Simulation summary

r2SCAN predicts that a Ba substitutional on K in KCu4Se3 (P4/mmm) (1 out of 4) has a density of states N(E) averaged over approximately E_F ± 0.4 eV of 0.387 states/eV per atom.
EAM (force field) gives D03 TaW3 a Debye temperature from elastic wave velocities of 346.3 K.
PBE gives Br substituting for S (site 2 of 3) in Cd2Zn2S3Se (P3m1) (1 in 12) a ΔE_sub of 1.0 eV.
Experimentally, ZrSiO4 (phase not stated) has a band gap of 6.5 eV (approximate). HSE06 predicts that reidite (zirconium orthosilicate) has a calculated band gap of 5.9 eV.
PBE gives ordered Zr0.25Ti0.75O2 (I-42m) a highest phonon frequency at q = 0 for the cell used in the calculation of 770.8 1/cm.
MACE-MPA-0+D3(BJ) (machine-learned potential) gives a (100)-oriented surface of magnesium metagermanate (C2/m) (16.0 Å thick film) a specific surface energy of 1.1 J/m^2.
LDA gives a neutral Al-on-Y antisite defect (site 2 of 2) in YSc2AlN4 (P2) (32 atoms/cell) a calculated largest energy gap near the Fermi level of 0.872 eV and a calculated gap between the highest occupied and lowest unoccupied levels of 0.872 eV.
LDA predicts that a two-dimensional structure of PbGeBr2I2 (P2/m) (1L) has an IP of 6.5 eV.
PBE+D3(BJ) gives a (010)-oriented surface of ordered Mg0.6Zn0.4O (Immm) (8.6 Å thick film) an IP of 5.2 eV.
PBEsol predicts that a Ti substitutional on Nb (site 4 of 4) in Nb6AsP5 (C2) (1 out of 30) (remark: doubtful: it includes the strain energy of another functional's geometry) has a ΔE_sub of -0.2 eV.
PBE gives the (100) surface of GeSc2Se2Te2 (Imm2) (5.6 Å film) an IP of 4.5 eV.
PBE+D3(BJ) gives tantalum ditelluride (P63/mmc) a density of states N(E) averaged over approximately E_F ± 0.4 eV of 0.668 states/eV per atom.